DFT results

C₁₁H₆N₂O (space group P2₁/c, No. 14) by r2SCAN+rVV10 -> density-of-states mass of conduction electrons 8.6 m₀, effective density of states for electrons at room temperature 6.3e+20 per cm³, energy offset of the second conduction band from the first 0.00 eV, hole effective mass mp* 8.7 m₀, density of states effective mass of holes 8.6 m₀, effective density of states in the valence band at room temperature 6.4e+20 per cm³
MgFeGe₂O₆ (space group C2/c, No. 15) by r2SCAN+U -> density-of-states mass of conduction electrons 0.38 m₀, effective density of states for electrons at room temperature 5.8e+18 per cm³, energy offset of the next same-spin conduction band 1.53 eV, hole effective mass mp* 12 m₀, density of states effective mass of holes 11 m₀, effective density of states in the valence band at room temperature 9.3e+20 per cm³